First-principles data

According to r2SCAN+U+rVV10, Rb5Fe3Cl12 (Cm) has a maximum on-site magnetic moment of 4.02 Bohr magnetons, a saturation magnetic polarisation J$_s$ of 0.00 T and an energy of the lowest non-ferromagnetic order relative to the ferromagnetic state of -86 meV per magnetic atom.

At the r2SCAN+U level, tetragonal Ba2SmFe3O8 (P4/mmm) (remark: 4f moments left out) shows a maximum on-site magnetic moment of 3.86 Bohr magnetons, a saturation magnetic polarisation J$_s$ of 0.00 T and an energy of the lowest non-ferromagnetic order relative to the ferromagnetic state of -247 meV per magnetic atom.

According to r²SCAN, monoclinic AgAs$_2$O$_6$ (C2/m) has a maximum on-site magnetic moment of 0.46 Bohr magnetons and a saturation magnetic polarisation J$_s$ of 0.00 T.

According to HSE06, monoclinic Li$_5$Ni$_2$NbO$_8$ (lithium nickel niobium oxide) (P2) has a maximum on-site magnetic moment of 1.68 Bohr magnetons, a saturation magnetic polarisation J$_s$ of 0.00 T and an energy of the lowest non-ferromagnetic order relative to the ferromagnetic state of -1 meV per magnetic atom.

At the r²SCAN level, tetragonal Mn$_2$Fe$_2$Ge (manganese iron germanide) (P4/nmm) shows a maximum on-site magnetic moment of 3.53 Bohr magnetons, a saturation magnetic polarisation J$_s$ of 0.00 T, an absolute spin polarisation at the Fermi level of 0.0 % and an energy of the lowest non-ferromagnetic order relative to the ferromagnetic state of -60 meV per magnetic atom.

At the PBE level, YCo3Zn2 (P6/mmm) shows a maximum on-site magnetic moment of 1.34 Bohr magnetons, a saturation magnetic polarisation J$_s$ of 0.45 T, an absolute spin polarisation at the Fermi level of 42 % and an energy of the lowest non-ferromagnetic order relative to the ferromagnetic state of 10 meV per magnetic atom.

According to r²SCAN, triclinic Rb$_2$Ir$_2$F$_{13}$ (rubidium iridium fluoride) (P-1) has a maximum on-site magnetic moment of 1.04 Bohr magnetons, a saturation magnetic polarisation J$_s$ of 0.21 T and an absolute spin polarisation at the Fermi level of 100 %.

At the r2SCAN+U level, Mn3(BO3)2 (R-3) shows a maximum on-site magnetic moment of 4.29 Bohr magnetons, a saturation magnetic polarisation J$_s$ of 0.00 T and an energy of the lowest non-ferromagnetic order relative to the ferromagnetic state of -64 meV per magnetic atom.

At the r²SCAN level, rhombohedral Rb$_3$Cr$_2$H$_9$ (rubidium chromium hydride) (R3m) shows a maximum on-site magnetic moment of 2.05 Bohr magnetons, a saturation magnetic polarisation J$_s$ of 0.00 T and an energy of the lowest non-ferromagnetic order relative to the ferromagnetic state of -167 meV per magnetic atom.

According to r²SCAN, Gd2Ni3B3C2 (P4/nmm) (remark: the magnetic order is undecided) has a maximum on-site magnetic moment of 6.94 Bohr magnetons, a saturation magnetic polarisation J$_s$ of 1.46 T, an absolute spin polarisation at the Fermi level of 7 % and an energy of the lowest non-ferromagnetic order relative to the ferromagnetic state of 2 meV per magnetic atom.

According to r2SCAN+rVV10, trigonal V$_3$TeBr$_7$ (P3m1) has a maximum on-site magnetic moment of 1.93 Bohr magnetons, a saturation magnetic polarisation J$_s$ of 0.24 T and an energy of the lowest non-ferromagnetic order relative to the ferromagnetic state of 10 meV per magnetic atom.

At the r²SCAN level, rhombohedral Na$_3$GdCl$_6$ (sodium gadolinium chloride) (R-3) (remark: the magnetic order is undecided) shows a maximum on-site magnetic moment of 6.95 Bohr magnetons, a saturation magnetic polarisation J$_s$ of 0.30 T and an energy of the lowest non-ferromagnetic order relative to the ferromagnetic state of 0.0 meV per magnetic atom.